SrCdSnH2 (P3m1); RPBE (remark: doubtful); shear modulus (Hill average) 19.86 GPa; Young's modulus (Hill average) 49.09 GPa; elastic constant C11 72.01 GPa; elastic constant C12 31.86 GPa; elastic constant C13 14.76 GPa; elastic constant C33 36.00 GPa
cubic zinc monosulfide; PBEsol+D3; shear modulus (Hill average) 38.98 GPa; Young's modulus (Hill average) 103.4 GPa; elastic constant C11 131.4 GPa; elastic constant C12 83.45 GPa; elastic constant C44 53.94 GPa; Poisson's ratio (Hill average) 0.327; vs lab value: shear modulus = 31.2 GPa (β), Young's modulus = 73.8 GPa (multispectral grade, hot isostatically pressed), C11 = 106.7 GPa (zincblende), C12 = 64.8 GPa (cubic (-43m), single crystal), C44 = 43.6 GPa (cubic, single crystal), Poisson's ratio = 0.28 (Cleartran)
Pd2Ni3 (C2/m); MEAM (force field); shear modulus (Hill average) 64.55 GPa; Young's modulus (Hill average) 173.7 GPa
Pt6SiGe3 (C2/m); MACE-MPA-0 (machine-learned potential); shear modulus (Hill average) 53.91 GPa; Young's modulus (Hill average) 147.2 GPa; highest zone-centre vibration of the computed cell 254.2 cm⁻¹; energy of mixing from Pt3Ge2 and Pt3Si2 in the Cmcm structure 7.385 meV/atom; Poisson's ratio (Hill average) 0.365; longitudinal speed of sound in a polycrystal 4.162 km/s